{"compound": "B2PAs", "space_group": "No. 26", "system": "+2.4% biaxial strain in the (001) plane, other dimensions held", "method": "r2SCAN-L", "E_strained − E_unstrained [meV per atom]": 17.72, "mean in-plane stress (negative in compression) [GPa]": 9.070}
{"compound": "cadmium metastannate (CdSnO3)", "space_group": "No. 11", "system": "-2.25% uniaxial strain along [010]", "method": "r2SCAN+D3(BJ)", "E_strained − E_unstrained [meV per atom]": 4.447, "σ (uniaxial, tension positive) [GPa]": -4.318}
{"compound": "GeSi3", "space_group": "R-3", "system": "-0.5% uniaxial strain along [0001]", "method": "PET-OMAD-S (machine-learned potential)", "E_strained − E_unstrained [meV per atom]": 0.171, "σ (uniaxial, tension positive) [GPa]": -0.583}
{"compound": "27R-SiC", "space_group": "R3m", "system": "+3% uniaxial strain along [1-100]", "method": "MACE-MPA-0 (machine-learned potential)", "E_strained − E_unstrained [meV per atom]": 12.15, "σ (uniaxial, tension positive) [GPa]": 12.35}
{"compound": "YAgSe2", "space_group": "No. 12", "system": "+0.5% biaxial strain in the (010) plane", "method": "SevenNet-l3i5 (machine-learned potential)", "E_strained − E_unstrained [meV per atom]": 0.291, "mean in-plane stress (negative in compression) [GPa]": 0.350}
{"compound": "Mg3STe2", "space_group": "No. 164", "system": "+2% biaxial strain in the (10-10) plane, other dimensions held", "method": "LDA+SOC", "E_strained − E_unstrained [meV per atom]": 7.506, "mean in-plane stress (negative in compression) [GPa]": 2.589}
{"compound": "ordered AlP0.5Sb0.5", "space_group": "No. 156", "system": "+3% uniaxial strain along [11-20], other dimensions held", "method": "TM", "E_strained − E_unstrained [meV per atom]": 7.715, "σ (uniaxial, tension positive) [GPa]": 3.318}
{"compound": "beta-vanadium(V) oxide", "system": "-1.2% biaxial strain in the (001) plane", "method": "r2SCAN+D3(BJ)", "E_strained − E_unstrained [meV per atom]": 2.811, "mean in-plane stress (negative in compression) [GPa]": -3.372}
{"compound": "Sn4SiGe5", "space_group": "Imm2", "system": "-3% biaxial strain in the (010) plane, other dimensions held", "method": "MACE-MPA-0 (machine-learned potential)", "E_strained − E_unstrained [meV per atom]": 20.38, "mean in-plane stress (negative in compression) [GPa]": -4.382}
{"compound": "alpha-PbO2-type germania", "system": "-0.75% biaxial strain in the (001) plane", "method": "LAK", "E_strained − E_unstrained [meV per atom]": 2.523, "mean in-plane stress (negative in compression) [GPa]": -4.182}
{"compound": "ordered Mg0.25Cd0.25Zn0.5Se0.5S0.5", "space_group": "No. 5", "system": "-2.25% biaxial strain in the (001) plane", "method": "r2SCAN meta-GGA", "E_strained − E_unstrained [meV per atom]": 6.312, "mean in-plane stress (negative in compression) [GPa]": -1.940}
{"compound": "FeSi-type RuGe", "system": "+1.5% biaxial strain in the (111) plane", "method": "r2SCAN meta-GGA", "E_strained − E_unstrained [meV per atom]": 7.665, "mean in-plane stress (negative in compression) [GPa]": 5.555}
{"compound": "ordered Sn0.2Si0.3Ge0.5", "space_group": "No. 160", "system": "+0.75% shear strain between [0001] and [1-100]", "method": "PET-OMAD-S (machine-learned potential)", "E_strained − E_unstrained [meV per atom]": 0.124, "shear stress [GPa]": 0.204}
{"compound": "graphite (carbon)", "space_group": "No. 194", "system": "+1% uniaxial strain along [1-100]", "method": "r2SCAN+rVV10", "E_strained − E_unstrained [meV per atom]": 2.889, "σ (uniaxial, tension positive) [GPa]": 10.55}
{"compound": "NaBaSF", "space_group": "No. 129", "system": "+3.6% uniaxial strain along [001], other dimensions held", "method": "TM", "E_strained − E_unstrained [meV per atom]": 5.117, "σ (uniaxial, tension positive) [GPa]": 2.251}
{"compound": "cadmium indium sulfide (CdIn2S4)", "space_group": "No. 121", "system": "+3% shear strain between [001] and [100]", "method": "PET-MAD-S 1.6 (machine-learned potential)", "E_strained − E_unstrained [meV per atom]": 1.477, "shear stress [GPa]": 0.614}